DFT results

copper iodide (space group P3m1), ultrathin sheet, thickness of 3 layers by DFT-LDA → VBM depth below vacuum 4.98 eV [experimental value: CuI (F-43m): ionisation energy 6 eV (photoemission threshold)]